Simulation summary

With r²SCAN+rVV10, we obtain for Fe_6 cluster on 1L-WS2 (without surface reaction) (remark: this method missed its lab check; the flat form isn't level) an E(heaped or upright) − E(flat-lying) of -1.63 eV.